Computed values

* Ta<sub>2</sub>Nb<sub>2</sub>VN<sub>5</sub> (P-6m2): r2SCAN meta-GGA volume per atom 10.4 Å3/atom